Relaxed structures from a DFT study of N on As's site at the As core of the 90° Shockley partial in GaAs (F-43m)

They can include metastable forms and reference structures, such as a clean host or a free molecule. Learned potentials proposed many of the starting structures, and made any amorphous part.

The defect in the dipole's cell (As287Ga288N), relaxed in r2SCAN:
576
Lattice="19.6274 -19.6999 0.0151 21.968 19.6999 -0.0305 0 0 16.0337" pbc="T T T"
Ga 22.723 -15.996 0.008
As 22.625 -13.539 0.006
Ga 17.998 -12.715 0.01
As 10.982 -10.252 0.021
As 17.969 -10.253 0.007
Ga 20.29 -9.435 0.006
As 20.327 -6.974 0.007
As 27.205 -6.991 -0.001
Ga 22.645 -6.152 0.004
Ga 29.507 -6.208 0.008
Ga 8.595 -6.115 0.017
Ga 15.707 -6.137 0.001
As 8.5 -3.658 0.016
As 22.777 -3.692 0.004
Ga 3.797 -2.865 0.013
Ga 18.199 -2.863 0.002
Ga 25.098 -2.865 -0.004
As 18.538 -0.417 0.002
Ga 1.096 0.414 0.018
As 21.142 2.873 -0.003
As 14.359 3.006 -0.01
Ga 23.472 3.709 -0.005
Ga 16.639 3.762 0.001
As 30.602 6.104 0.033
As 16.706 6.2 0.005
As 23.581 6.163 -0.001
Ga 19.002 6.995 -0.002
Ga 25.911 6.976 0.003
Ga 32.94 6.957 -0.001
As 12.13 9.426 -0.013
As 19.019 9.441 0.003
As 25.946 9.437 -0.001
Ga 14.4 10.274 -0.009
Ga 21.316 10.265 -0.005
Ga 28.272 10.26 0.011
As 14.361 12.74 0.019
As 21.273 12.72 -0.01
As 28.245 12.725 -0.006
Ga 16.671 13.467 -0.002
Ga 23.576 13.543 -0.014
As 23.456 15.998 -0.025
As 3.439 -0.414 0.074
Ga 7.907 0.4 0.057
Ga 30.583 3.618 0.088
Ga 13.89 0.622 0.269
As 32.443 -0.716 0.648
Ga 11.644 0.613 1.302
As 34.712 -0.636 1.731
Ga 12.18 -6.048 1.944
As 12.243 -3.565 1.852
As 28.796 -0.481 1.941
Ga 24.333 0.426 1.934
As 10.971 2.937 1.893
Ga 8.703 7.01 1.946
As 16.976 -16.821 2.004
Ga 19.283 -15.987 2.011
As 19.17 -13.534 2.01
As 26.045 -13.507 1.988
Ga 14.472 -12.749 2.013
Ga 21.477 -12.715 2.008
As 14.468 -10.264 2.008
As 21.444 -10.258 2.006
As 28.304 -10.259 1.99
Ga 30.611 -9.504 2.004
Ga 9.818 -9.389 2.03
Ga 16.803 -9.433 2.014
Ga 23.747 -9.432 2.006
As 30.608 -7.081 2.005
As 16.844 -6.963 2.019
As 23.779 -6.978 2.004
As 9.829 -6.896 2.017
Ga 26.086 -6.173 2
Ga 19.182 -6.149 2.013
As 5.015 -3.67 2.025
As 19.316 -3.688 2.019
As 26.228 -3.717 1.976
Ga 35.093 -3.056 2.011
Ga 21.656 -2.857 2.005
Ga 28.553 -2.937 1.976
Ga 14.691 -2.805 1.981
As 21.979 -0.408 1.987
Ga 17.504 0.418 2.033
Ga 39.253 0.425 1.961
As 4.236 2.871 1.998
As 17.715 2.878 2.005
As 24.638 2.873 1.989
Ga 34.158 3.554 1.99
Ga 20.019 3.702 2.005
Ga 27.01 3.666 1.997
Ga 6.491 3.752 1.96
Ga 13.212 3.828 1.967
As 27.089 6.136 2.001
As 34.103 6.06 1.988
As 13.267 6.249 1.999
As 20.125 6.157 2.004
Ga 29.437 6.942 2.043
Ga 15.562 7.02 1.998
Ga 22.434 6.988 2.004
As 22.469 9.446 2.002
As 29.463 9.43 2.016
As 15.557 9.467 2
Ga 17.861 10.245 2.005
Ga 24.784 10.271 2.002
As 17.821 12.69 2.006
As 24.755 12.732 1.995
Ga 20.103 13.528 1.99
Ga 27.075 13.568 2.001
As 19.948 15.98 1.952
Ga 22.242 16.813 1.964
As 21.94 19.272 1.978
Ga 32.895 -6.301 2.116
As 32.837 -3.88 2.126
Ga 7.339 -2.792 2.063
As 15.214 -0.394 2.061
Ga 4.641 0.422 2.063
As 31.721 2.727 2.116
As 7.026 -0.338 2.201
Ga 31.058 0.335 2.402
As 11.755 -0.358 3.632
Ga 11.191 -2.748 3.913
As 38.065 -0.434 3.909
Ga 27.66 0.397 3.902
Ga 35.684 0.409 3.869
Ga 9.857 3.8 3.924
As 9.844 6.232 3.942
As 20.435 -16.826 4.014
Ga 22.728 -15.997 4.019
As 15.676 -13.546 4.012
As 22.617 -13.546 4.013
Ga 18 -12.719 4.013
Ga 24.909 -12.724 4.007
As 10.984 -10.269 4.024
As 17.975 -10.259 4.012
As 24.865 -10.277 4.008
Ga 27.16 -9.481 3.999
Ga 13.307 -9.389 4.004
Ga 20.295 -9.439 4.01
As 20.336 -6.98 4.01
As 27.162 -7.048 4.006
As 13.327 -6.898 3.983
Ga 29.471 -6.344 4.009
Ga 22.652 -6.152 4.007
Ga 15.685 -6.106 4.021
Ga 8.671 -6.001 4.028
As 29.472 -3.929 3.995
As 36.222 -3.775 4.035
As 22.794 -3.697 3.996
As 15.787 -3.639 4.032
As 8.694 -3.493 4.031
Ga 3.763 -2.88 4.012
Ga 25.119 -2.88 3.983
Ga 18.174 -2.843 4.022
As 3.433 -0.424 4.014
As 25.362 -0.425 3.972
Ga 1.115 0.418 3.989
Ga 14.054 0.401 4.047
Ga 20.88 0.423 4.026
As 28.155 2.82 4.021
As 14.284 2.877 3.955
As 21.155 2.875 4.006
As 35.412 2.851 3.988
As 7.573 2.997 3.989
Ga 16.575 3.702 3.998
Ga 23.488 3.703 3.999
Ga 37.751 3.695 3.973
As 16.669 6.162 4.003
As 23.595 6.165 4.003
Ga 32.944 6.935 4.003
Ga 12.133 7.019 4.004
Ga 18.974 6.966 4.005
Ga 25.926 6.985 4.003
As 12.125 9.445 4.01
As 19.002 9.417 4.004
As 25.967 9.456 4.003
Ga 14.432 10.202 4.038
Ga 21.299 10.254 4.003
Ga 28.3 10.298 4.012
As 21.26 12.71 3.996
As 28.303 12.784 4.001
Ga 16.682 13.478 4.022
Ga 23.562 13.533 3.994
As 23.427 15.987 3.975
Ga 18.834 16.814 3.974
As 18.529 -0.397 4.078
Ga 30.581 3.579 4.117
As 30.603 6.074 4.065
As 14.415 12.628 4.084
Ga 31.681 -3.055 4.193
Ga 8.065 0.606 4.289
As 31.174 -0.653 4.746
Ga 10.306 0.599 5.327
As 28.876 -0.626 5.757
As 34.783 -0.486 5.924
Ga 39.244 0.418 5.922
As 10.939 2.922 5.905
As 16.955 -16.826 6.013
Ga 19.269 -15.998 6.018
As 19.161 -13.542 6.021
As 26.042 -13.506 6.025
Ga 14.51 -12.704 6.017
Ga 21.47 -12.723 6.02
As 21.433 -10.267 6.018
As 28.307 -10.262 6.003
As 14.488 -10.235 6.005
Ga 30.608 -9.485 6.032
Ga 9.819 -9.399 6.029
Ga 16.821 -9.422 6.015
Ga 23.735 -9.443 6.011
As 30.603 -7.056 6.041
As 16.862 -6.961 6.01
As 23.763 -6.993 6.014
As 9.828 -6.905 6.028
Ga 26.069 -6.205 6.013
Ga 12.176 -6.052 6.007
Ga 19.197 -6.147 6.014
As 26.15 -3.758 6.012
As 4.979 -3.699 6.014
As 19.342 -3.692 6.01
As 12.229 -3.563 6.005
Ga 28.448 -3.028 5.986
Ga 35.07 -2.95 6.023
Ga 21.689 -2.864 6.011
Ga 7.292 -2.813 6.013
As 22.003 -0.416 6.02
Ga 24.323 0.432 6.001
As 4.23 2.874 6.012
As 17.689 2.883 6.012
As 24.627 2.879 6.01
Ga 13.229 3.716 5.97
Ga 20.01 3.693 6.005
Ga 26.984 3.691 6.002
Ga 34.235 3.683 6.035
Ga 6.496 3.753 6.018
As 34.156 6.147 6.009
As 13.253 6.166 5.992
As 20.116 6.152 6.01
As 27.081 6.152 6.014
Ga 8.707 7 5.964
Ga 15.549 6.968 6.019
Ga 22.429 6.979 6.005
Ga 29.429 6.953 6.047
As 15.566 9.409 6.042
As 22.46 9.439 6.007
As 29.46 9.436 6.021
Ga 17.862 10.22 6.013
Ga 24.777 10.258 6.005
As 17.833 12.664 6.012
As 24.741 12.718 5.999
Ga 20.109 13.529 6.002
Ga 27.059 13.547 5.997
As 19.99 15.986 5.988
Ga 22.273 16.823 5.988
As 21.967 19.283 5.961
Ga 32.894 -6.284 6.097
Ga 14.644 -2.776 6.056
As 6.742 -0.402 6.094
Ga 4.46 0.41 6.053
Ga 17.326 0.433 6.072
As 32.857 -3.854 6.172
As 14.933 -0.324 6.198
As 31.91 2.81 6.151
Ga 32.557 0.43 6.448
As 10.196 -0.386 7.638
Ga 10.811 -2.774 7.912
As 25.531 -0.423 7.945
Ga 27.927 0.409 7.905
Ga 35.934 0.39 7.878
Ga 9.871 3.771 7.925
As 20.427 -16.827 8.026
Ga 22.72 -15.998 8.026
As 15.681 -13.533 8.026
As 22.622 -13.54 8.024
Ga 18.003 -12.709 8.028
Ga 24.905 -12.681 8.017
As 10.983 -10.258 8.038
As 17.973 -10.248 8.025
As 24.879 -10.237 8.017
Ga 13.316 -9.416 8.014
Ga 20.294 -9.431 8.024
Ga 27.183 -9.439 8.007
As 20.333 -6.971 8.024
As 27.207 -6.992 8.02
As 13.357 -6.942 7.99
Ga 29.511 -6.208 8.044
Ga 8.593 -6.117 8.032
Ga 15.708 -6.136 8.016
Ga 22.653 -6.15 8.022
As 29.575 -3.751 8.04
As 36.217 -3.801 8.009
As 8.496 -3.659 8.031
As 15.84 -3.679 8.01
As 22.8 -3.69 8.027
Ga 3.788 -2.868 8.036
Ga 18.203 -2.862 8.014
Ga 25.131 -2.866 8.029
As 18.54 -0.415 8.016
As 38.224 -0.44 7.961
Ga 1.094 0.413 8.038
Ga 20.863 0.424 8.001
As 28.192 2.849 7.988
As 35.443 2.823 8.022
As 7.628 2.878 7.998
As 21.143 2.874 8.012
As 14.358 3.007 8.009
Ga 23.474 3.707 8.009
Ga 37.755 3.709 8.004
Ga 16.636 3.769 8.022
As 9.839 6.205 7.962
As 16.7 6.208 8.033
As 23.581 6.163 8.013
Ga 32.942 6.95 8.018
Ga 12.135 6.982 7.993
Ga 18.998 6.996 8.018
Ga 25.912 6.974 8.018
As 12.13 9.413 8.006
As 19.015 9.442 8.024
As 25.945 9.435 8.014
Ga 14.422 10.216 8.049
Ga 21.311 10.269 8.014
Ga 28.272 10.257 8.023
As 21.269 12.724 8.012
As 28.243 12.723 8.008
Ga 16.682 13.46 8.009
Ga 23.573 13.545 8.006
As 23.445 15.999 8.004
Ga 18.835 16.795 8.001
As 3.436 -0.416 8.095
Ga 7.904 0.397 8.074
Ga 30.595 3.594 8.114
As 30.608 6.086 8.053
As 14.395 12.655 8.094
Ga 31.876 -3.021 8.28
Ga 13.889 0.623 8.287
As 32.444 -0.636 8.741
Ga 11.643 0.612 9.32
As 34.733 -0.637 9.746
As 12.243 -3.566 9.867
As 10.97 2.936 9.913
As 16.978 -16.82 10.029
Ga 19.284 -15.987 10.032
As 19.171 -13.534 10.029
As 26.046 -13.505 10.005
Ga 14.472 -12.748 10.033
Ga 21.478 -12.714 10.027
As 14.468 -10.264 10.026
As 21.445 -10.258 10.025
As 28.308 -10.256 10.007
Ga 30.615 -9.499 10.018
Ga 9.818 -9.389 10.044
Ga 16.803 -9.432 10.031
Ga 23.748 -9.431 10.026
As 30.613 -7.075 10.035
As 16.844 -6.963 10.035
As 23.78 -6.977 10.025
As 9.829 -6.896 10.031
Ga 26.087 -6.172 10.023
Ga 19.182 -6.149 10.028
Ga 12.18 -6.048 9.959
As 5.015 -3.67 10.043
As 19.316 -3.687 10.032
As 26.229 -3.716 10.042
Ga 35.098 -3.062 10.036
Ga 21.656 -2.856 10.017
Ga 14.69 -2.805 9.994
As 28.819 -0.482 9.983
As 21.984 -0.407 10.002
Ga 17.503 0.418 10.047
Ga 24.341 0.426 9.953
Ga 39.257 0.426 9.99
As 4.237 2.872 10.015
As 17.715 2.877 10.022
As 24.639 2.874 10.004
Ga 34.153 3.555 10.037
Ga 20.019 3.702 10.021
Ga 27.011 3.666 10.017
Ga 6.492 3.754 9.976
Ga 13.212 3.828 9.987
As 27.089 6.136 10.017
As 34.103 6.061 10.014
As 13.268 6.248 10.021
As 20.125 6.157 10.021
Ga 8.704 7.013 9.962
Ga 15.563 7.019 10.041
Ga 22.434 6.988 10.019
As 22.468 9.446 10.018
As 29.463 9.43 10.028
Ga 17.861 10.246 10.03
Ga 24.784 10.271 10.017
As 17.821 12.691 10.029
As 24.755 12.732 10.012
Ga 20.103 13.529 10.018
Ga 27.075 13.568 10.017
As 19.95 15.98 10.032
Ga 22.243 16.813 10.012
As 21.943 19.272 10.004
Ga 32.899 -6.284 10.149
Ga 28.553 -2.938 10.077
Ga 7.338 -2.792 10.08
As 15.213 -0.394 10.076
Ga 4.641 0.422 10.081
Ga 29.437 6.943 10.054
As 15.56 9.465 10.071
As 7.026 -0.338 10.219
As 31.714 2.729 10.174
As 32.849 -3.861 10.356
Ga 31.069 0.33 10.516
As 11.757 -0.358 11.65
Ga 11.193 -2.748 11.928
As 38.048 -0.432 11.931
Ga 27.667 0.397 11.933
Ga 35.654 0.368 11.905
Ga 9.859 3.808 11.942
As 20.44 -16.824 12.033
Ga 22.733 -15.994 12.037
As 15.673 -13.552 12.031
As 22.621 -13.543 12.032
Ga 17.997 -12.722 12.03
Ga 24.913 -12.72 12.025
As 10.983 -10.262 12.042
As 17.972 -10.262 12.029
As 24.872 -10.274 12.027
Ga 27.168 -9.476 12.018
Ga 13.307 -9.386 12.021
Ga 20.292 -9.441 12.028
As 20.331 -6.982 12.027
As 27.163 -7.044 12.027
As 13.326 -6.896 11.999
Ga 29.468 -6.334 12.041
Ga 22.645 -6.153 12.024
Ga 15.684 -6.106 12.037
Ga 8.672 -6 12.043
As 22.772 -3.697 12.019
As 15.785 -3.639 12.046
As 8.697 -3.492 12.046
Ga 3.772 -2.877 12.035
Ga 25.087 -2.876 12.014
Ga 18.169 -2.844 12.034
As 3.437 -0.421 12.035
As 25.362 -0.422 11.995
Ga 1.12 0.42 12.01
Ga 20.878 0.423 12.039
As 28.15 2.825 12.045
As 35.409 2.825 12.024
As 14.285 2.875 11.973
As 21.155 2.874 12.02
As 7.576 3.002 12.005
Ga 16.578 3.694 12.019
Ga 23.487 3.704 12.013
Ga 37.744 3.687 11.996
As 9.849 6.243 11.96
As 16.676 6.152 12.031
As 23.595 6.166 12.017
Ga 32.942 6.944 12.022
Ga 12.138 7.03 12.023
Ga 18.978 6.966 12.024
Ga 25.926 6.987 12.018
As 19.006 9.417 12.026
As 12.129 9.461 12.028
As 25.968 9.457 12.017
Ga 21.304 10.251 12.022
Ga 28.3 10.3 12.026
As 21.263 12.706 12.018
As 28.304 12.785 12.015
Ga 16.67 13.488 12.033
Ga 23.565 13.531 12.014
As 23.439 15.986 12.005
Ga 18.77 16.817 12.041
As 29.574 -3.929 12.077
As 36.132 -3.771 12.115
As 18.528 -0.4 12.091
Ga 14.056 0.4 12.064
Ga 30.566 3.612 12.143
As 30.597 6.097 12.086
Ga 14.415 10.266 12.093
As 14.382 12.719 12.165
Ga 8.068 0.611 12.305
Ga 31.836 -3.179 12.578
As 31.19 -0.724 12.871
Ga 10.308 0.601 13.343
As 28.858 -0.655 13.791
As 34.687 -0.566 13.927
Ga 39.238 0.416 13.936
As 10.94 2.926 13.922
As 16.96 -16.829 14.029
Ga 19.272 -15.998 14.035
As 19.16 -13.543 14.038
As 26.059 -13.487 14.042
Ga 14.51 -12.701 14.034
Ga 21.469 -12.724 14.036
As 21.431 -10.268 14.035
As 14.487 -10.233 14.022
As 28.344 -10.218 14.02
Ga 9.818 -9.393 14.046
Ga 16.819 -9.422 14.032
Ga 23.733 -9.446 14.028
Ga 30.654 -9.418 14.047
As 16.858 -6.962 14.027
As 23.754 -6.997 14.031
As 9.828 -6.901 14.045
Ga 26.058 -6.211 14.03
Ga 12.177 -6.05 14.024
Ga 19.192 -6.149 14.03
As 26.125 -3.767 14.027
As 4.991 -3.699 14.031
As 19.326 -3.693 14.026
As 12.231 -3.562 14.022
Ga 28.422 -3.058 13.999
Ga 21.665 -2.862 14.027
Ga 7.3 -2.811 14.03
As 21.994 -0.415 14.035
Ga 24.311 0.439 14.015
As 4.24 2.884 14.029
As 17.694 2.874 14.029
As 24.621 2.884 14.026
Ga 13.231 3.718 13.987
Ga 20.013 3.69 14.022
Ga 26.977 3.698 14.021
Ga 6.506 3.768 14.035
As 20.121 6.149 14.027
As 13.255 6.169 14.008
As 27.077 6.159 14.031
As 34.156 6.155 14.026
Ga 8.726 7.032 13.981
Ga 15.548 6.975 14.035
Ga 22.433 6.977 14.022
As 22.466 9.435 14.024
As 29.457 9.448 14.039
Ga 17.865 10.23 14.03
Ga 24.781 10.257 14.022
As 17.824 12.673 14.028
As 24.747 12.716 14.016
Ga 20.103 13.523 14.019
Ga 27.063 13.546 14.013
As 19.982 15.98 14.006
Ga 22.267 16.826 14.006
As 21.963 19.285 13.978
As 30.673 -6.963 14.055
Ga 32.892 -5.896 14.127
Ga 34.726 -3.09 14.058
Ga 14.645 -2.777 14.073
As 6.747 -0.399 14.111
Ga 4.468 0.418 14.071
Ga 17.328 0.426 14.089
Ga 34.233 3.694 14.05
Ga 29.422 6.97 14.065
As 15.568 9.422 14.058
N 32.866 -3.843 14.183
As 14.935 -0.326 14.214
As 31.901 2.849 14.165
Ga 32.533 0.487 14.493
As 10.198 -0.384 15.654
Ga 32.032 -3.169 15.93
Ga 10.814 -2.772 15.929
Ga 35.894 0.335 15.863
Ga 27.903 0.406 15.907
Ga 9.874 3.777 15.94
As 20.43 -16.826 16.041
As 15.676 -13.543 16.041
Ga 24.908 -12.678 16.032
As 24.884 -10.235 16.032
Ga 13.316 -9.415 16.031
Ga 27.189 -9.437 16.021
As 13.357 -6.941 16.007
As 29.649 -3.758 15.986
As 36.125 -3.803 15.978
As 15.838 -3.68 16.029
As 25.51 -0.422 15.957
As 38.203 -0.44 15.966
Ga 20.859 0.424 16.019
As 28.186 2.849 15.999
As 35.438 2.79 16.015
As 7.631 2.883 16.015
Ga 37.746 3.695 16.013
As 9.843 6.213 15.978
Ga 12.138 6.991 16.006
Ga 18.77 16.799 15.969
